* CsMo30Sb12P24 in Pm: r²SCAN+rVV10 heat of formation -0.50 eV/atom
* Co₃PdTe₄ in P4̄2m: r²SCAN+rVV10 heat of formation -0.05 eV/atom
* tantala in I4₁/amd: DFT-r2SCAN heat of formation -3.09 eV/atom [measured: Ta2O5 (phase not stated): formation enthalpy = -2090 kJ/mol (298 K)]
* K₂ScSb₃Se₄ in R3̄m: r²SCAN+rVV10 heat of formation -1.00 eV/atom
* LiAgZnSiO₄ in I4̄: DFT-r2SCAN heat of formation -2.03 eV/atom
* chromium tantalate in I4₁md: DFT-HSE06 heat of formation -2.71 eV/atom
* Cu2Zn2Ge in P-3m1: DFT-PBEsol heat of formation 0.00 eV/atom
* TiMoAl₂Si₂ in P4/mmm: DFT-r2SCAN heat of formation -0.23 eV/atom